Crystal, System, Functional, Remark, kB T² d ln k_des/dT for molecular desorption at 250 °C [eV], log10(k_des/s⁻¹) for molecular desorption at 150 °C, log10(k_des/s⁻¹) for molecular desorption at 250 °C, log10(k_des/s⁻¹) for molecular desorption at 350 °C, log10(k_des/s⁻¹) for molecular desorption at 450 °C
amorphous SiO2 with 4.1 OH per nm², "triisobutylaluminium adsorbed, 1.45 nm² cell", transition-state theory on rev-vdW-DF2//r2SCAN+rVV10, not checked against measurements; one patch of a glass that a learned potential made; the slab has a lower form, 1.22, 4.9, 7.7, 9.6, 10.9